Simulation summary

formula	case	theory	remark	surface-modification-induced change in vacuum level relative to the electrostatic potential at the slab center [eV]
initially clean w-ZnO(10-10) after exchanging 6.0 O per nm² for 2 Br each	lateral cell area of 1.34 nm²	RPBE//r²SCAN+rVV10	-	1.25
initially bare α-quartz SiO2(0001), closed by siloxane bridges, after adsorbing 3.5 HCl per nm²	1.44 nm² cell	RPBE//r²SCAN+rVV10	a rebuilt layer, which a real surface needn't reach	-0.43
hydroxylated bixbyite In2O3(111), with 3.4 bridging OH per nm², after adsorbing 2.3 HCl per nm²	1.78 nm² cell	RPBE//r²SCAN+rVV10	a rebuilt layer, which a real surface needn't reach	1.04
initially bare β-Si3N4(10-10), after adsorbing 4.5 Cl per nm²	1.32 nm² cell	rev-vdW-DF2//r²SCAN+rVV10	a rebuilt layer, which a real surface needn't reach	0.16
rearranged, initially bare β-Ga2O3(010) with 0.7 O/nm² each replaced by 2 Br	lateral cell area of 1.37 nm²	rev-vdW-DF2//r²SCAN+rVV10	a rebuilt layer, which a real surface needn't reach	-0.83
initially bare monoclinic ZrO2 (-111) surface after exchanging 0.8 O nm⁻² for 2 Br apiece	lateral cell area of 1.33 nm²	rev-vdW-DF2//r²SCAN+rVV10	-	0.41
pristine GaAs(110) after adsorption of 4.4 HF/nm²	lateral cell area of 1.35 nm²	HSE06//r²SCAN+rVV10	r2SCAN+rVV10 missed its lab check on level shifts	1.10
H-terminated Si(100)-(2×1), one H per dimer atom, with 1.7 HF per nm² adsorbed	lateral cell area of 1.18 nm²	RPBE//r²SCAN+rVV10	a rebuilt layer, which a real surface needn't reach; r2SCAN+rVV10 missed its lab check on level shifts	0.20
originally adsorbate-free Ge(100) with buckled dimer rows in p(2×2) order, with 6.3 HBr nm⁻² added by adsorption	lateral cell area of 1.28 nm²	RPBE//r²SCAN+rVV10	a rebuilt layer, which a real surface needn't reach; r2SCAN+rVV10 missed its lab check on level shifts	0.95
rearranged bare monoclinic HfO2(001) after replacement of 5.7 O/nm² with 2 F each	lateral cell area of 1.05 nm²	RPBE//r²SCAN+rVV10	-	0.68
initially bare GaN(10-10), after replacing 4.1 N per nm² by 3 Cl each	0.99 nm² cell	HSE06//r²SCAN+rVV10	a rebuilt layer, which a real surface needn't reach	1.74
initially bare Si0.5Ge0.5(100), with buckled dimers (p(2×2)), after adsorbing 1.6 Br per nm²	lateral cell area of 1.23 nm²	r²SCAN+rVV10	one random arrangement of the alloy; this method missed its lab check on level shifts	0.34
AlN(10-10), with one OH on each top Al and one H on each top N, after replacing 2.2 OH per nm² by F	lateral cell area of 0.93 nm²	rev-vdW-DF2//r²SCAN+rVV10	the starting surface has a lower form	0.46
rearranged hexagonal La2O3(0001) surface, hydroxylated with OH groups, with 2.5 Cl/nm² substituted one-for-one for OH	lateral cell area of 1.20 nm²	r²SCAN+rVV10	-	1.25
fluorinated α-Al2O3(0001) (15.3 bridging F/nm²) after adsorption of 1.5 HF/nm²	lateral cell area of 1.37 nm²	rev-vdW-DF2//r²SCAN+rVV10	a rebuilt layer, which a real surface needn't reach	-0.69
initially bare anatase TiO2(101), after adsorbing 2.6 HBr per nm²	1.16 nm² cell	r²SCAN+rVV10	-	0.65